First-principles data

Formula & Symmetry & System & Method & Rigid-body separation energy E_sep at a crack opening of 2.2 Å [J/m^2] & Rigid separation energy in the large-separation limit [J/m^2] \\
\hline
Si & Fd-3m & decohesion at a (111) layer of magnesium atoms substituting for silicon, 1.95 Mg per nm² or 1 per 4 primitive cells of the plane, neutral cell, cut between atomic planes 2.36 Å apart & r2SCAN & 2.615 & 2.749 \\